Calculated properties

film of ZrOS(110) [P2_13] on ZrMo2O8(001) [C2/c] by r2SCAN+rVV10 → ideal work of separation (W_sep) 0.82 J m-2, shortest nearest-neighbor distance across the interface 2.12 Å, interface dipole 0.49 eV
Pnma YF3(010) on P63/m AcCl3(11-20) by r2SCAN+rVV10 → ideal work of separation (W_sep) 0.35 J m-2, shortest nearest-neighbor distance across the interface 2.46 Å, interface dipole -0.54 eV